Simulation summary

| Formula | Symmetry | System | experiment | Theory | Result |
|---|---|---|---|---|---|
| defect chalcopyrite ZnGa2Te4 | I-4 | - | band gap 1.35 eV (defect chalcopyrite, 298 K) | AM05 | calculated smallest valence-to-conduction band gap at the same k-point 1.202 eV |
| CsCl-type InPd | - | +1% biaxial strain in the (111) plane | unstrained InPd (B2, Pm-3m): band gap 0 eV (a metal, no gap) | hybrid DFT (HSE06) | calculated band gap 0.00 eV |